Calculated properties

hexagonal Ca$_6$Cu$_6$As$_3$PSb$_2$ (P-6, #174); DFT-HSE06 (remark: doubtful: it includes the strain energy of another functional's geometry); excess enthalpy over a mechanical mixture of P-62m Ca$_3$Cu$_3$As$_2$Sb and P-62m Ca$_3$Cu$_3$P$_2$Sb: 0.633 meV/atom
Ca3Cu3AsPSb (P-62c); DFT-PBEsol; excess enthalpy over a mechanical mixture of P-62m Ca$_3$Cu$_3$As$_2$Sb and P-62m Ca$_3$Cu$_3$P$_2$Sb: 1.088 meV/atom